According to LAK on r2SCAN geometries, an O atom (bonded to 1 In, 1 Ga and 1 Zn; 3.74 Å from the defect) at interstitial H (charge +1; as a hydroxyl; nearest metals Zn at 2.3 Å, Zn at 2.4 Å, Ga at 2.4 Å, Ga at 2.5 Å and In at 3.0 Å) in a-InGaZnO (In:Ga:Zn = 2:3:1) (remark: such values missed their lab check; a learned potential made the glass) has a quadrupole coupling C_Q of ¹⁷O of 4.94 MHz. At the PBEsol ΔSCF on r2SCAN+rVV10 geometries level, a surface N atom (bonded to 3 Si, and to Si of the adsorbate; level with the adsorbate-free surface's top heavy atom) beside intact adsorbed SiF4 on bare β-Si3N4 (0001) surface (areal coverage of 0.67 per square nanometer) (remark: its lab check passed, but had no case like this; the surface is metastable, as it has a lower form; partly dissociated, with a bond stretched by over 18%; at best metastable, as a reacted form is lower) shows a core-level N 1s binding energy (from the vacuum level of the adsorbate-free surface, calibrated to one measured line) of 404.87 eV and a core-level N 1s binding-energy shift (relative to the substrate's own line) of 2.06 eV. According to r2SCAN+rVV10, V_O near the orthorhombic Hf0.5Zr0.5O2(100)/amorphous Al2O3 interface (5.9 Å into the orthorhombic Hf0.5Zr0.5O2 from interface 1, total charge 0, reaction: among the atoms of the O vacancy + H2, a step that breaks Zr-H and Hf-H and forms Hf-H) (remark: one path at one site in one model; a more direct path may be much lower; the start was held apart, and is no minimum; a doubtful saddle; no saddle lies above both ends; not checked against measurements) has a forward barrier of 0.00 eV. At the r2SCAN-D4/SMD//B3LYP-D4 level, the oxidative attack of HO2⁻ on the Si–Si bond of the SiF3–SiH2OH cluster model of Si in water (reactants plus 3 explicit H2O, etchant conc. 1 M, multistep oxidative route) (remark: this method missed its lab check; the change with temperature is unreliable) shows a log10 of the Eyring rate per bond in s⁻¹ (80 °C, 1 mol/L of etchant) of 6.0. At the r2SCAN level, a K substitutional on Mo (KMo) in tetragonal Mo2N (dimolybdenum nitride) in I4_1/amd, No. 141 shows a Bader charge of K of 0.57 e, a magnetic moment of K of 0 μB, a relaxation volume of 10.1 Å³, a shortest K-N distance of 2.33 Å and a shortest K-Mo distance of 2.87 Å. According to LDA on r2SCAN+rVV10 geometries, a (10-10) slab in vacuum with 6 cation layers cleaved from bulk wurtzite ZnO (space group P6_3mc) (2×1 lateral cell (34 Å²), no adsorbates, 1 substitutional Ca at Zn sites, dopants in the subsurface cation layer) (remark: the same calculation in r2SCAN+rVV10 missed its lab check) has a segregation energy from the film's middle (negative if favorable) of 0.015 eV per Ca. At the TASK level, V_O near the a-Al2O3/bixbyite-In2O3(001) interface (3.0 Å deep in the a-Al2O3 layer measured from interface 1, bonded to 3 Al) (remark: one site in one model; a metastable level in HSE06; the same calculation in HSE06 missed its lab check) shows a transition level above valence band of bixbyite In2O3 (+1/0) of 2.40 eV. According to DD-PBE0 on HSE06 geometries, Mo at an interstitial site (Mo_i) in 4H-silicon carbide (4H polytype, charge +1, spin 1/2, about C3v symmetry, nucleus: C with 4 Si at 1.83 to 2.06 Å and 1 Mo at 2.19 Å, 2.19 Å from the atom with the most spin, mean of 3 alike) has an isotropic ¹³C hyperfine coupling a of -0.08 MHz, an axial ¹³C hyperfine coupling b (A∥ = a + 2b) of 5.50 MHz and a net spin on the atom (in its Voronoi cell) of 0.063 electrons. According to r2SCAN, Cl interstitial in amorphous Ga-Zn-O (Ga:Zn = 2:1) (E_F = E_CBM, μ = ½E(Cl2)) (remark: a learned potential made the glass; not checked against measurements) has a standard deviation over sites of the formation energy (charge -1) of 0.48 eV. At the HSE06 level, interstitial hydrogen near the HfO2/Ge(001) heterointerface (0.2 Å into the Ge from interface 1, the upper (001) face of Ge against HfO2, bonded to 1 O at charge +1, bonded to 1 O at charge -1, Fermi level at the VBM of Ge, against H2 molecules) (remark: one site in one model; includes a wider rearrangement of the stack; not checked against measurements) shows a formation energy (charge +1) of -1.97 eV. At the DD-r2SCAN level, an Os substitutional on Ga (OsGa) in zinc-blende gallium arsenide in F-43m, No. 216 (most stable geometry for each charge state) shows an isotropic principal value of the elastic dipole (positive if it expands the crystal) (charge +1, Fermi level at the valence band top) of -0.6 eV. According to transition-state theory on HSE06-D3(BJ)//r2SCAN+rVV10, the etch step CH2F2(g) → CH2F (on 1 P) + F (on 1 In) (CH2F2 breaking its C-F bond) on bare InP(110) (1.47 nm² cell) (remark: not checked against measurements) has a log10 of the rate of crossing the barrier in s⁻¹ (from the gas at 1 Torr, per free site, 25 °C) of -10.7, a log10 of the rate of crossing the barrier in s⁻¹ (from the gas at 1 Torr, per free site, 250 °C) of -5.4, a log10 of the rate of crossing the barrier in s⁻¹ (from the gas at 1 Torr, per free site, 600 °C) of -2.3, a log10 of the rate constant of crossing the barrier in s⁻¹ (from the adsorbed state, 25 °C) of -5.8, a log10 of the rate constant of crossing the barrier in s⁻¹ (from the adsorbed state, 250 °C) of 1.7 and a log10 of the rate constant of crossing the barrier in s⁻¹ (from the adsorbed state, 600 °C) of 5.8.